DFT results

compound, space group, system, method, result
Li2MgH4, Cmmm, -, DD-RSH-CAM, "calculated bandgap difference (lowest direct − fundamental, DD-RSH-CAM) 0.03 eV"
SrC₂O₂N₂, R3c, -, r2SCAN meta-GGA, ΔH_f -1.4 eV per atom
Na₇Hf₆F₃₁, R-3, -, "r²SCAN, of the electrons alone, at long wavelengths", real part of the refractive index 1.532; birefringence 0.007
Tl₂Cu₂Sn₃Se₈, C2/m, temperature: 300, "Boltzmann equation in PET-MAD, on a structure that the potential relaxed and DFT didn't", "fractional contribution of the wave-like channel to κ_ph at T = 300 K from the BTE using a machine-learning potential (MLP) 26 %; four-phonon scattering fraction for heat-carrying phonons at 300 K (BTE, MLIP) 13 %; phonon mean free path at 50% cumulative lattice thermal conductivity at 300 K (BTE, machine-learning potential) 4.5 nm"
MgTlSb, P4/nmm, -, HSE06 hybrid DFT, calculated E_g 0.5 eV
LaCdTl, P-62m, -, r2SCAN meta-GGA, net spin moment 0.0 μB per atom
BeP2O6, Aea2, -, r²SCAN+rVV10, ΔH_f -2.5 eV per atom
WTcP2, P-6m2, -, r2SCAN meta-GGA, ΔH_f -0.5 eV per atom